{"formula": "cobalt disilicide (CoSi2)", "sg": "Fm-3m", "case": "Sb on Si's site near Si on Co's site", "xc": "RPBE + defect scattering theory", "remark": "not checked against measurements; probably only metastable against splitting into two defects", "specific residual resistivity (dilute limit) [μΩ cm per at.%]": 9.01}